Computed values

Within DFT-PBE, NbW₄ (R3̄m) is found to have a D(E) averaged from about 0.2 eV below to about 0.2 eV above EF of 0.407 states/eV per atom.
A neutral Se vacancy (site 2 of 7) in Hf3Zr2S3Se7 (P3m1) (45-atom cell) was studied in r²SCAN+D3(BJ), where its average outward displacement of the defect's nearest neighbors equals 0.303 Å and its maximum host-atom displacement equals 0.327 Å.
Within TPSS, cubic AlBiO₃ is found to have an electron band mass of 0.19 m0.
Within PBE+D4, BiSbSeTe2 (C2/m) is found to have a volume of 31.1 Å³ per atom.
The (010) surface plane of CuInSSe (Cc) (film thickness 12.2 Å) was studied in MACE-MPA-0+D3(BJ) (machine-learned potential), where its γ_surf equals 0.61 J/m².
Within SevenNet-l3i5 (machine-learned potential), BaCl₄F₄Sr₃ (I4mm) is found to have a formation enthalpy of -3.29 eV/atom.
Within DFT-r2SCAN, La substituting for Ba in BaSrZrGeO6 (F-43m) (1 in 4) is found to have a calculated largest Eg near the Fermi energy of 4.744 eV and a calculated gap between the highest occupied and lowest unoccupied levels of 0.000 eV.
Within DFT-r2SCAN, BaCCd₂Te (P3m1) (remark: doubtful: the gap is so narrow that the bands may be inverted) is found to have a harmonic average of the effective mass of holes over crystal directions of 0.117 m0.